DFT results

compound; symmetry; case; theory; result; experimental value
SrZn2N2; P-3m1, trigonal; -; HSE; magnetization M 0.00 μB per atom; -
Ag3InF6; R3, rhombohedral; -; r2SCAN+rVV10; average electron effective mass 0.45 mₑ; -
MnSn2S2Cl2; C2/m; -; HSE; theoretical smallest direct gap 2.76 eV; -
TiTa2B6; R-3m, rhombohedral; -; r²SCAN; magnetization M 0.00 μB per atom; -
LuI2; P-3m1, trigonal; (0001) surface; r2SCAN+D4; electron work function 2.85 eV; -
Cs2GaBTe5; P-1, triclinic; -; r2SCAN+rVV10; "calculated density 4.80 g/cc; decomposition energy (negative if stable) 72 meV atom⁻¹; cohesive energy of the solid 3.19 eV/atom"; -
Ba2Sr6YbS9; P-31m; -; r2SCAN+rVV10; "elastic shear modulus 34 GPa; Young's modulus E 85 GPa"; -
RbSc4As3Te2; R-3m, rhombohedral; -; r²SCAN; "specific surface energy of the easiest face in its most favourable termination 0.47 J/m^2; WF of the most easily formed facet in its most stable termination 1.47 eV"; -
HfTi2; P6/mmm, hexagonal; (10-11) surface, slab: large; r²SCAN; "r2SCAN-calculated chlorine adsorption energy ΔE_Cl -3.05 eV; E_ads of OH (r2SCAN) -2.79 eV; difference in adsorption energy (Cl minus OH) at the r2SCAN level -0.26 eV"; -
InAs5O9; P-3; -; r2SCAN+rVV10; formation energy -1.28 eV/atom; -
Bi4GaGe4O14(AsO4); P-1, triclinic; -; r2SCANh; theoretical energy gap 2.82 eV; -
KWO3F; P-6, hexagonal; -; r²SCAN; "elastic shear modulus 21 GPa; Young's modulus E 51 GPa"; -
Ta28HgTe4Se4; P4mm; -; r2SCAN+rVV10; "elastic shear modulus 35 GPa; Young's modulus E 85 GPa"; -
LaCoSi; P4/nmm, tetragonal; -; r²SCAN; bulk modulus B 49 GPa; -
KIn3Ga2O8; R-3m; -; r²SCAN; bulk modulus B 156 GPa; -
PdGe11O24; P-1, triclinic; -; r2SCANh; atomic volume 9.1 Å3/atom; -
Fe3As2; C2/m, monoclinic; -; r²SCAN; "elastic shear modulus 57 GPa; Young's modulus E 144 GPa"; -
Cs2RbCuWTeS4; P21/m; -; r2SCAN+rVV10; "elastic shear modulus 6 GPa; Young's modulus E 15 GPa"; -
Mg2CoAl3O8; R-3m, rhombohedral; -; HSE; theoretical energy gap 4.70 eV; -
KCl (muriate of potash); Cmcm, orthorhombic; -; HSE06+D3; "theoretical smallest direct gap 6.64 eV; calculated density 2.25 g/cc; decomposition energy (negative if stable) 37 meV atom⁻¹"; "KCl (rock salt, Fm-3m): band gap = 8.7 eV (mostly low-temperature values); KCl (sylvite, Fm-3m): density = 2 g/cm³ (specific gravity)"
TiO(NO3)2 (titanium oxynitrate); C2/c, monoclinic; (100) surface; r2SCAN+U+rVV10; ionization potential (IP) 8.64 eV; -
Ca10(AsO4)6(O2); P-3; -; HSE; formation energy -2.34 eV/atom; -
K2Pd6Si; Fm-3m; (210) surface; r²SCAN; electron work function 3.01 eV; -
ordered In0.25Ga0.75N; Pmc21, orthorhombic; -; r²SCAN; "calculated density 6.38 g/cc; decomposition energy (negative if stable) 30 meV atom⁻¹; cohesive energy of the solid 4.22 eV/atom"; -